Formula & System & Theory & Rise of the Si(OH) (at 5.58 fs) [Å] & Rise of the Si(OH) (at 11.2 fs) [Å] & Rise of the Si(OH) (at 17.85 fs) [Å] & Rise of the Si(OH) (at 26.11 fs) [Å] & Rise of the Si(OH) (at 35.83 fs) [Å] & Rise of the Si(OH) (at 47.36 fs) [Å] \\
\hline
β-Si₃N₄(0001) slab carrying 6.0 OH and 6.0 NH per square nanometer & recoil ejection of Si(OH) from the surface, kick along the outward normal to the group Si(OH) as a whole, which has 3 Si-N bonds to the surface and whose Si lies 1.31 Å below the highest atom, 1.50 nm² cell at 0 K, one trajectory after a recoil of 22.09 eV & r²SCAN molecular dynamics & 0.530 & 1.02 & 1.52 & 2.04 & 2.54 & 3.05 \\